Calculated properties

Calculations on LiAgTa$_{2}$O$_{6}$ (R3, #146) (biaxially strained by -3% in the (0001) plane) with DFT (PBE) yield a volume of 11 Å³/atom.